Formula & Space group & System & Theory & Remark & E_f [eV per atom] & experiment \\
\hline
LuIn3 & Pm-3m, no. 221 & - & SCAN & doubtful: it includes the strain energy of another functional's geometry & -0.48 & - \\
Sn4S7Te & R3m, no. 160 & - & DFT-PBEsol & - & -0.39 & - \\
In2PAs & C2, no. 5 & - & DFT-PBE & - & -0.24 & - \\
La5YO9 & P3m1, no. 156 & - & r2SCAN+rVV10 & doubtful: it includes the strain energy of another functional's geometry & -3.81 & - \\
La2ScTa & Pmm2, no. 25 & - & DFT (LDA) & - & 0.42 & - \\
NaVS3 & R3c & - & DFT-PBEsol & - & -0.75 & - \\
YAl3O6 & C2/m, no. 12 & - & vdW-DF & doubtful: it includes the strain energy of another functional's geometry & -3.41 & - \\
BaAl2TiO6 & Imm2 & - & DFT (LDA) & doubtful: it includes the strain energy of another functional's geometry & -3.24 & - \\
magnesium indium selenide (MgIn2Se4) & Fd-3m, no. 227 & - & DFT-PBE & - & -0.72 & - \\
ZrNbPt2 & Amm2, no. 38 & - & DFT (LDA) & doubtful: it includes the strain energy of another functional's geometry & -0.77 & - \\
hafnia (HfO2) & I41/amd, no. 141 & - & DFT-r2SCAN & - & -3.53 & HfO2 (monoclinic, P21/c): formation enthalpy = -1144.7 kJ/mol (298 K) \\
Sr3Co2S5Cl2 & I4/mmm, no. 139 & - & DFT (LDA) & doubtful: it includes the strain energy of another functional's geometry & -1.52 & - \\
NaCuH2O2 & Pccm, no. 49 & - & DFT-PBE & - & -0.84 & - \\
KYCd2Cl8 & Cm, no. 8 & - & PET-OMAD-S+D3(BJ) (machine-learned potential) & - & -1.65 & - \\
VNbS4 & I-4m2, no. 119 & - & PET-OMat-S (machine-learned potential) & - & -0.69 & - \\
Rb5Ni2FeO6 & I-42d, no. 122 & - & PBE+U & - & -1.37 & - \\
TaNbSi2C4 & P3m1, no. 156 & P3m1 order with 20% unlike pairs & DFT (LDA) & doubtful: it includes the strain energy of another functional's geometry & 0.02 & - \\
Mg6S5Se & P3m1, no. 156 & - & MACE-MPA-0 (machine-learned potential) & - & -1.39 & - \\
ZrSSe & - & two-dimensional crystal & DFT (LDA) & - & -1.52 & - \\
HfZr3O8 & P1, no. 1 & - & DFT-PBEsol & - & -3.60 & - \\
WTaSe3Te & P3m1 & - & r2SCAN+rVV10 & - & -0.58 & - \\
WMoN2 & C2/c, no. 15 & - & PET-MAD-S 1.6 (machine-learned potential) & doubtful: the cells may differ in a second way, such as a distortion that only some of them made, so their differences needn't come from the stated change & -0.41 & - \\
Y2Sc2InN5 & R3m & - & DFT-PBEsol & - & -1.52 & - \\
Gd3SnGe4 & P-62c, no. 190 & - & PBE+U & - & -0.65 & - \\
Zn2SSe & P3m1 & P3m1 order with 12% unlike pairs & PET-OMat-S (machine-learned potential) & - & -0.75 & - \\
RuCo3NiSi10 & Imm2, no. 44 & - & DFT-r2SCAN & - & -0.39 & - \\
Na3Ag2Cl5 & C2/m, no. 12 & - & DFT-PBEsol & doubtful: it includes the strain energy of another functional's geometry & -1.27 & - \\
CrMoO6 & P21/m, no. 11 & - & DFT-r2SCAN & doubtful: it includes the strain energy of another functional's geometry & -1.78 & - \\
GeSi5C6 & P3m1, no. 156 & - & DFT-PBE & - & -0.15 & - \\
TaTi2C2Si & P3m1, no. 156 & - & DFT (LDA) & doubtful: it includes the strain energy of another functional's geometry & -0.88 & - \\
Sr2TiNbO6 & P4/mmm, no. 123 & - & revTPSS & doubtful: it includes the strain energy of another functional's geometry & -2.96 & - \\
InGa2BP4 & P3m1 & - & PET-OMat-S (machine-learned potential) & - & -0.11 & - \\